First-principles data

[PBEsol+DMFT] Ba3Cr2O8 (space group R-3m): maximum long-time d-shell magnetic moment in the paramagnetic phase = 0.939 Bohr magnetons, max. instantaneous d moment = 1.786 Bohr magnetons, m*/m_band = 2.091
[PBEsol+DMFT] Br2 Cl4 Cs1 Nb1 Rb1 (space group I-4m2), ε_[001] = +3%, uniaxial: maximum long-time d-shell magnetic moment in the paramagnetic phase = 0.926 Bohr magnetons, max. instantaneous d moment = 1.612 Bohr magnetons